## Al(CH<sub>3</sub>)<sub>2</sub>Cl on Al/Co-terminated CoAl(110)
detailed balance with unit sticking on rev-vdW-DF2 results
remark: this method missed its lab check on binding energies; some starts fell apart, so it may be short-lived
common logarithm of the desorption rate coefficient k<sub>des</sub> in s⁻¹ at 200 °C: 1.4
common logarithm of the desorption rate coefficient k<sub>des</sub> in s⁻¹ at 300 °C: 4.2
common logarithm of the desorption rate coefficient k<sub>des</sub> in s⁻¹ at 400 °C: 6.0